{"compound": "a free-standing (010) film of 6 cation layers cut from monoclinic (P21/c) Hf0.5Zr0.5O2", "system": "Hf and Zr in alternate planes, with 1 × (3 O replaced by 2 N) on each face per 27 Å² cell", "method": "r²SCAN+rVV10", "remark": "not checked against measurements", "polar displacement of the cations relative to the anions in the film's middle (in-plane magnitude) [Å]": 0.026, "polar displacement of the cations relative to the anions in the film's middle (out-of-plane magnitude) [Å]": 0.003}